r2SCAN+rVV10 predicts that interstitial Al in galena (PbS) (Fm-3m) has a r_min(Al–S), charge state q = +3 of 2.26 angstrom.